{"formula": "ZnSe", "case": "P_Se, in its lowest form at each charge", "xc": "DFT-HSE06", "remark": "a charge isn't stable at this strain; not checked against measurements", "transition level above the valence band top at a hydrostatic volume change of +1.5% (+1/0) [eV]": 0.476, "transition level above the valence band top at +2% biaxial strain in the (001) plane in the most favourable orientation (+1/0) [eV]": 0.426, "transition level above the valence band top at +1% strain under uniaxial stress along [110] in the most favourable orientation (+1/0) [eV]": 0.382}